Computed values

PBEsol run on Ca3PClI2 [P4/mmm] finished: ΔHf = -1.7 eV/atom
rVV10 run on ZrTaNbMoS8 [Pmm2] finished: ΔHf = -1.2 eV/atom
rVV10 run on tin(II) monofluorophosphate [P21/c] finished: ΔHf = -2.2 eV/atom
SevenNet-0 (machine-learned potential) run on NiHfAs2 [Pnma] finished: ΔHf = -0.7 eV/atom
r2SCAN run on Hf2SSe3 [P2/m], sheet, 1-layer (remark: doubtful: it includes the strain energy of another functional's geometry) finished: ΔHf = -1.6 eV/atom
PBEsol+D3(BJ) run on La2GeI2 [R-3m], sheet, 1 layer finished: ΔHf = -1.5 eV/atom
PBEsol run on Mg2Y3ScPd6 [I4mm] finished: ΔHf = -0.8 eV/atom
LDA run on HfRuNiSi2 [I-4m2] (remark: doubtful: it includes the strain energy of another functional's geometry) finished: ΔHf = -0.8 eV/atom
r2SCAN+rVV10 run on monazite-type bismuth phosphate finished: ΔHf = -2.2 eV/atom; vs measured: formation enthalpy -1173 kJ/mol (monoclinic)
PBEsol run on VTa3NbC5 [R3m] finished: ΔHf = -0.6 eV/atom
PBEsol run on Zr6CN4O [C2] finished: ΔHf = -1.9 eV/atom
SevenNet-0 (machine-learned potential) run on h-yttrium indium oxide finished: ΔHf = -2.6 eV/atom
r2SCAN+D3(BJ) run on Ba8As4SeS [F-43m] (remark: doubtful: it includes the strain energy of another functional's geometry) finished: ΔHf = -1.5 eV/atom
LDA run on Ba2P [Fd-3m] (remark: doubtful: it includes the strain energy of another functional's geometry) finished: ΔHf = -0.8 eV/atom
r2SCAN run on In2Ga2Al2P3Sb2As [P1] finished: ΔHf = -0.3 eV/atom
r2SCAN run on CoNiAu2Sn8 [I4/mmm] finished: ΔHf = 0.0 eV/atom